Task: estimate the HISS result for an undercoordinated Si site (three C neighbors, one dangling bond) to which Cl has been added near the boundary between SiO2 and the polar planes of 4H-SiC (model 2) (0.8 Å into the 4H-SiC from interface 1, the Si face, (0001), of 4H-SiC against SiO2) (remark: one site in one model; shallow levels aren't counted; a lower structure may be missing).
Answer: stable charge across the gap of 4H-SiC 0.00 e

Q: What does TASK give for a vacancy on an O site with F incorporated, near the interface of Al2O3 on 4H-SiC(0001) (0.8 Å into the amorphous Al2O3 from interface 1, the Si face, (0001), of 4H-SiC against Al2O3) (remark: one site in one model; shallow levels aren't counted)?
A: The stable charge across the gap of 4H-SiC is 1 e.